Computed values

| crystal | symmetry | theory | remark | alloy formation enthalpy from the P4/mmm parent compounds LaOs2Ga2C and LaOs2Cu2C [meV atom⁻¹] |
|---|---|---|---|---|
| LaOs2GaCuC | P4mm | HSEsol+SOC | doubtful: it includes the strain energy of another functional's geometry | -82.93 |